Computed values

When PdPt4Te (Cm, monoclinic) is calculated with PET-OMat-S (machine-learned potential), the mean atomic volume is 16.9 Å³ per atom.

When CsRbSnBr6 (F-43m, cubic) is calculated with DFT (PBEsol), the mean atomic volume is 34.2 Å³ per atom.